Computed values

| crystal | symmetry | case | method | remark | result | lab value |
|---|---|---|---|---|---|---|
| copper(I) gallium oxide | P3m1, No. 156 | - | PBE | - | magnetic moment 0.00 Bohr magnetons per atom | - |
| YScGaN3 | Cm | -3% biaxial strain in the (001) plane | PBE | - | hole effective mass (harmonic mean over directions) 0.331 mₑ | - |
| LaAgTa2O7 | I-4m2 | -2% uniaxial strain along [110] | PBE | - | E(ε) − E(0) 3.069 meV per atom; uniaxial stress (tension positive) -3.092 GPa | - |
| GaAl₃As₄ | Amm2, No. 38 | uniaxial strain ∥ [100]: -3% | GFN1-xTB (tight binding) | - | V/N 21.9 Å3/atom | - |
| SnC₇ | P6̄m2, No. 187 | - | GFN1-xTB (tight binding) | doubtful: it relaxed to a cell whose proportions differ from the given one's by over 8% | lowest optical phonon frequency at Γ (imaginary shown as negative) -847.6 cm-1 | - |
| LiAgF₂ | Cm, No. 8 | uniaxial strain ∥ [100]: -0.8% | PBEsol | - | V/N 11.5 Å3/atom | - |
| CuCdZn₄O₆ | Cm, No. 8 | - | PBE | - | heat of formation -1.13 eV per atom | - |
| KCuVN₂ | P4̄m2, No. 115 | - | PBEsol | - | V/N 14.9 Å3/atom | - |
| hafnium zirconate | R3̄m, No. 166 | - | PBEsol | - | heat of formation -3.57 eV per atom | - |
| tetragonal rutile vanadium(IV) oxide | - | antiferromagnetic order between adjacent (101) planes | PBE | - | magnetic moment 0.00 Bohr magnetons per atom | - |
| Y₂ScInN₄ | P2/m, No. 10 | (010)-plane biaxial strain: -1% | PBEsol | - | longest In bond length in the first coordination shell 2.381 Å; lattice strain Δd/d_0 of the (010) planes 0.584 % | - |
| Cd₄SSe₂Te | Pmm2, No. 25 | - | HSE06 | - | calculated lowest direct band-gap energy E_dir 1.162 eV | - |
| SrLi₄CTe | R3m, No. 160 | external pressure of 9 GPa | PBE | doubtful: the gap is so narrow that the bands may be crossed or inverted | calculated electronic band gap 0.05 eV | - |
| MoSeTe | P6̄m2, No. 187 | -4.5% (0001) biaxial strain, out-of-plane dimension fixed | r2SCAN+D3(BJ) | - | calculated electronic band gap 0.26 eV | - |
| 3R-tantalum disulphide | R3m, No. 160 | - | LDA | - | incompressibility 66 GPa | - |
| WMo₃S₈ | Imm2, No. 44 | (010)-plane biaxial strain: -0.8% | GFN1-xTB (tight binding) | doubtful: it relaxed to a cell whose proportions differ from the given one's by over 8% | calculated electronic band gap 1.18 eV | - |
| Mg₄S₃Te | Pm, No. 6 | uniaxial strain ∥ [010]: +1.5% | PBEsol | doubtful | hole effective mass (harmonic mean over directions) 0.712 mₑ | - |
| ZrCl | R-3m | - | r²SCAN | doubtful: it includes the strain energy of another functional's geometry | heat of formation -1.54 eV per atom | formation enthalpy = -63 kcal/mol (single crystal, 298.15 K) |
| Te₂P₂O₉ | Cc, No. 9 | uniaxial strain ∥ [100]: +1.5% | PBEsol | - | hole effective mass (harmonic mean over directions) 2.443 mₑ; E(ε) − E(0) 0.965 meV per atom; uniaxial stress (tension positive) 1.708 GPa | - |
| Ti3C2Cr | P63/mmc | - | PBEsol | - | heat of formation -0.49 eV per atom | - |
| TaW₂N₃ | Amm2, No. 38 | (100)-plane biaxial strain: -1.5% | MACE-MPA-0 (machine-learned potential) | - | E(ε) − E(0) 13.32 meV per atom; avg. in-plane stress (+ = tension) -14.72 GPa | - |
| layered perovskite Li₂La₂Ti₃O₁₀ | - | external pressure of 8 GPa | PBEsol | - | hole effective mass (harmonic mean over directions) 1.265 mₑ | - |
| Sc₂V₂IrCu | P4/mmm, No. 123 | - | PBE | - | density of states within about 0.2 eV of the Fermi energy 0.821 states/eV per atom | - |
| BiSbTe3 | - | sheet, +0.75% uniaxial strain in its plane, at right angles to a shortest lattice vector | PBE+D4 | - | VBM depth below vacuum 5.13 eV | - |